DFT results

According to PBEsol, Nb cluster with 6 atoms on W(110) (lowest-energy geometry found, no chemical reaction with the support) (remark: the same calculation in r2SCAN+rVV10 missed its lab check; the program warned about an electronic state) has an average binding energy per atom of the supported cluster, free-atom reference (positive = bound) of 7.67 eV. According to HSE06+D3(BJ)//r²SCAN+rVV10, a 2-atom Au cluster on monolayer 1T-HfS2 (lowest form found, unreacted with the surface) (remark: the same calculation in r2SCAN+rVV10 missed its lab check) has an average binding energy per atom of the supported cluster, free-atom reference (positive = bound) of 1.83 eV. At the HSE06+D3(BJ)//r²SCAN+rVV10 level, Ru_6 supported on α-cristobalite SiO2(101) with Si-CH3 groups at a coverage of 4.9 nm⁻² (lowest-energy geometry found, no chemical reaction with the support) (remark: the same calculation in r2SCAN+rVV10 missed its lab check; the program warned about an electronic state) shows an average binding energy per atom of the supported cluster, free-atom reference (positive = bound) of 2.85 eV. At the PBEsol level, a 6-atom platinum nucleus on the clean AlN(10-10) surface (lowest-energy geometry found, no chemical reaction with the support) (remark: the same calculation in r2SCAN+rVV10 missed its lab check; a larger cell may hold a lower, longer shape; the program warned about an electronic state) shows an average binding energy per atom of the supported cluster, free-atom reference (positive = bound) of 5.45 eV. At the rev-vdW-DF2 level, a 3-atom Ni cluster on bare monoclinic HfO2(-111) (lowest form found, unreacted with the surface) (remark: the same calculation in r2SCAN+rVV10 missed its lab check; the program warned about an electronic state) shows an average binding energy per atom of the supported cluster, free-atom reference (positive = bound) of 3.07 eV. According to PBEsol, Sb_6 cluster adsorbed on a freestanding MoS2 monolayer with a top-side S vacancy concentration of 1/16 (lowest-energy geometry found, no chemical reaction with the support) (remark: the same calculation in r2SCAN+rVV10 missed its lab check) has an average binding energy per atom of the supported cluster, free-atom reference (positive = bound) of 2.98 eV. At the PBEsol level, 6-atom Bi nucleus on H-terminated Si(111) (1 H per top Si) (lowest-energy geometry found, no chemical reaction with the support) (remark: the same calculation in r2SCAN+rVV10 missed its lab check) shows an average binding energy per atom of the supported cluster, free-atom reference (positive = bound) of 2.44 eV, a dissociation energy into adsorbed 4-atom and 2-atom clusters of 1.66 eV and a dissociation energy into adsorbed 3-atom and 3-atom clusters of 3.04 eV. According to rev-vdW-DF2, a 5-atom Nb cluster on monolayer WSe2 (lowest form found, unreacted with the surface) (remark: the same calculation in r2SCAN+rVV10 missed its lab check; the program warned about an electronic state) has an average binding energy per atom of the supported cluster, free-atom reference (positive = bound) of 4.77 eV. According to PBEsol, an adsorbed Pt6 cluster on otherwise adsorbate-free wurtzite ZnO(10-10) (lowest-energy geometry found, no chemical reaction with the support) (remark: the same calculation in r2SCAN+rVV10 missed its lab check; rests on an intact structure that is metastable against reacting with the surface; the program warned about an electronic state) has an average binding energy per atom of the supported cluster, free-atom reference (positive = bound) of 4.81 eV. According to rev-vdW-DF2, a 3-atom nickel nucleus on the graphene surface (lowest-energy geometry found, no chemical reaction with the support) (remark: the same calculation in r2SCAN+rVV10 missed its lab check; the program warned about an electronic state) has an average binding energy per atom of the supported cluster, free-atom reference (positive = bound) of 2.44 eV. According to r²SCAN+rVV10, a 6-atom palladium nucleus on the clean TiN(100) surface (lowest-energy geometry found, no chemical reaction with the support) (remark: this method missed its lab check; a larger cell may hold a lower, longer shape) has an average binding energy per atom of the supported cluster, free-atom reference (positive = bound) of 3.58 eV, a dissociation energy into adsorbed 4-atom and 2-atom clusters of 1.25 eV and a dissociation energy into adsorbed 3-atom and 3-atom clusters of 1.60 eV. At the rev-vdW-DF2 level, Nb_6 adsorbed on a 2D h-BN monolayer (lowest-energy geometry found, no chemical reaction with the support) (remark: the same calculation in r2SCAN+rVV10 missed its lab check; the program warned about an electronic state) shows an average binding energy per atom of the supported cluster, free-atom reference (positive = bound) of 4.72 eV. According to HSE06+D3(BJ)//r²SCAN+rVV10, Al_4 cluster on monolayer WS2 (lowest-energy geometry found, no chemical reaction with the support) (remark: the same calculation in r2SCAN+rVV10 missed its lab check) has an average binding energy per atom of the supported cluster, free-atom reference (positive = bound) of 2.12 eV and a dissociation energy into adsorbed 2-atom and 2-atom clusters of 2.11 eV. According to rev-vdW-DF2, Sn_3 on clean α-Al2O3(0001) (lowest-energy geometry found, no chemical reaction with the support) (remark: the same calculation in r2SCAN+rVV10 missed its lab check; the program warned about an electronic state) has an average binding energy per atom of the supported cluster, free-atom reference (positive = bound) of 2.86 eV. At the HSE06+D3(BJ)//r²SCAN+rVV10 level, a 6-atom aluminum cluster on the bare (0001) face of β-Si3N4 (lowest-energy geometry found, no chemical reaction with the support) (remark: the same calculation in r2SCAN+rVV10 missed its lab check; the surface is metastable, as it has a lower form; the flat form isn't level) shows an average binding energy per atom of the supported cluster, free-atom reference (positive = bound) of 4.60 eV and a dissociation energy into adsorbed 4-atom and 2-atom clusters of 0.59 eV. At the rev-vdW-DF2 level, a 4-atom tin nucleus on the clean MgO(100) surface (lowest-energy geometry found, no chemical reaction with the support) (remark: the same calculation in r2SCAN+rVV10 missed its lab check; the program warned about an electronic state; the flat form isn't level) shows an average binding energy per atom of the supported cluster, free-atom reference (positive = bound) of 2.68 eV. At the HSE06+D3(BJ)//r²SCAN+rVV10 level, a 2-atom Mo cluster on monolayer 1T-PtSe2 (lowest form found, unreacted with the surface) (remark: the same calculation in r2SCAN+rVV10 missed its lab check; rests on an intact structure that is metastable against reacting with the surface) shows an average binding energy per atom of the supported cluster, free-atom reference (positive = bound) of 2.43 eV. According to HSE06+D3(BJ)//r²SCAN+rVV10, a 4-atom Cu cluster on Si0.5Ge0.5(100)-(2×1), with one H on each dimer atom (lowest form found, unreacted with the surface) (remark: the same calculation in r2SCAN+rVV10 missed its lab check; rests on an intact structure that is metastable against reacting with the surface; the flat form isn't level) has an average binding energy per atom of the supported cluster, free-atom reference (positive = bound) of 2.28 eV and a dissociation energy into adsorbed 2-atom and 2-atom clusters of 0.71 eV. At the PBEsol level, Pt cluster with 6 atoms on Ir(111) (lowest-energy geometry found, no chemical reaction with the support) (remark: the same calculation in r2SCAN+rVV10 missed its lab check; a larger cell may hold a lower, longer shape; the program warned about an electronic state) shows an average binding energy per atom of the supported cluster, free-atom reference (positive = bound) of 5.99 eV. According to PBEsol, Pt cluster with 3 atoms on Cu(100) (lowest-energy geometry found, no chemical reaction with the support) (remark: the same calculation in r2SCAN+rVV10 missed its lab check; the program warned about an electronic state) has an average binding energy per atom of the supported cluster, free-atom reference (positive = bound) of 5.94 eV. At the PBEsol level, Nb cluster with 5 atoms on Ru(0001) (lowest-energy geometry found, no chemical reaction with the support) (remark: the same calculation in r2SCAN+rVV10 missed its lab check; the program warned about an electronic state) shows an average binding energy per atom of the supported cluster, free-atom reference (positive = bound) of 7.53 eV.